Calculated properties

Compound	Symmetry	Theory	Remark	Alloy formation enthalpy from the I-42d parent compounds AgInTe2 and AgAlTe2 [meV atom⁻¹]
ordered AgAl0.5In0.5Te2	C2	MS2	doubtful: it includes the strain energy of another functional's geometry	1.222